{"compound": "amorphous InGaZnO4 of low density (4.75 g/cm³)", "system": "O atom (bonded to 2 Ga and 1 Zn; 2.68 Å from the defect) at interstitial H (charge -1; as H on metal; nearest metals Ga at 1.7 Å, Zn at 1.8 Å, Ga at 3.1 Å, In at 3.4 Å and In at 3.5 Å)", "method": "DFT-r2SCAN", "remark": "such values missed their lab check; a learned potential made the glass; usually not the lowest form at this charge", "oxygen-17 quadrupolar coupling C_Q [MHz]": 2.76, "η (EFG)": 0.81}